- C3 Sc4 (space group I-43d, #220), As(Sc), 1 in 16: HSE06 lattice parameter along the a axis 7.206 Å, average distance from the impurity site to the 3 nearest atoms 2.026 Å, relative change in volume per atom -0.016 %
- MgNiZn11 (space group P-1): r2SCAN (remark: doubtful: the cells may differ in a second way, such as a distortion that only some of them made, so their differences needn't come from the stated change) lattice parameter along the a axis 5.055 Å, unit-cell parameter b 6.526 Å, c-axis length 6.576 Å
- N2 Ti1 W1 (space group P3m1, #156): r2SCAN lattice parameter along the a axis 3.076 Å, c-axis length 11.67 Å
- Hf6 N8 Sc1 (space group Fm-3m, #225): r2SCAN lattice parameter along the a axis 8.970 Å
- Ga1 Nb1 Zr1 (space group I4/mmm, #139), Zn(Ga), 1 in 10: r2SCAN lattice parameter along the a axis 3.853 Å, c-axis length 15.25 Å, average distance from the impurity site to the 9 nearest atoms 2.817 Å, relative change in volume per atom -0.033 %
- O3 Te1 (space group R-3c, #167), Rh(Te), 1 in 8: r2SCAN lattice parameter along the a axis 4.925 Å, c-axis length 13.08 Å, average distance from the impurity site to the 6 nearest atoms 1.922 Å, relative change in volume per atom -0.771 %
- Au1 Ba1 Ge1 Zn2 (space group I4mm, #107), In(Au), 1 in 5: r2SCAN lattice parameter along the a axis 4.457 Å, c-axis length 11.26 Å, average distance from the impurity site to the 5 nearest atoms 2.774 Å, relative change in volume per atom 1.598 %
- Bi4 Ca1 La3 (space group Pm-3m, #221): r2SCAN lattice parameter along the a axis 6.627 Å